Simulation summary

1. B2 InPd, point defect Lu_In, site fraction 1/16: BEEF-vdW average DOS within approximately ±0.4 eV of the Fermi level 0.349 states/eV per atom
2. In2MgNiRh4 in P4/mmm, #123, neutral point defect V_Rh, periodic cell with 32 atoms: GGA-PBEsol average DOS within approximately ±0.4 eV of the Fermi level 0.785 states/eV per atom, spin polarization ratio near the Fermi energy -28.84 %, total spin magnetic moment of the cell 6.144 μB, largest local magnetic moment (spin contribution) 0.803 μB